DFT results

formula	symmetry	theory	shear modulus of elasticity [GPa]	E [GPa]
VMgO₂	R-3m, #166	r²SCAN+U	121	295
MoNbO₄	Pca2₁, #29	r²SCAN+U	65	172
Mo₁₁MnBa₆Cs₁₂O₄₈	P1, #1	r²SCAN+U	15	40
HfNbMn3Fe	P63mc	DFT-r2SCAN	88	211
Zr3NbNi2	Fd-3m	DFT-r2SCAN	38	103
VTiN₂	I4₁/amd, #141	DFT-r2SCAN	184	451
LaYO3	R-3	DFT-r2SCAN	49	130
RuFeY₅	Cc, #9	DFT-r2SCAN	21	56
MoZnN₂	P6₃mc, #186	DFT-r2SCAN	112	294
Mo₅VFe₄Na₉O₂₈	R3m, #160	r²SCAN+U	33	85
VMn₂Si	Fm-3m, #225	DFT-r2SCAN	144	363
TaPt3	Pm-3m	DFT-r2SCAN	67	186
ZnMn₃Sr₂Ge₄	P-4m2, #115	DFT-r2SCAN	48	115
MnCoLiO₄	P4₁22, #91	r²SCAN+U	84	214
AlVO3	R3c	r²SCAN+U	102	267
Mn₃CuO₄	C2/m, #12	r²SCAN+U	28	77